Simulation summary

1. first TS on the Si–O cleavage pathway for water attack on the SiO2 model cluster Si(OH)2F-OSi(OH)3 in aqueous solution, 4 further explicit waters, in pure water, associative path; at this point: Si-O forms: ωB97M-V/SMD//B3LYP-D4 Wiberg bond index of the Si–O bond to the leaving group 0.71, charge of the central Si in Knizia's intrinsic atomic orbital scheme 1.97 e, net atomic charge of the leaving O from IAO population analysis -1.02 e, WBI of the forming Si–O bond 0.22